{"formula": "Cs2Ag3Cu3Ge8Si6S24", "sg": "P2", "xc": "HSE06", "computed band gap [eV]": 3.06}
{"formula": "RbLaSi2Te2O12", "sg": "P-3", "xc": "HSE06", "computed band gap [eV]": 5.45}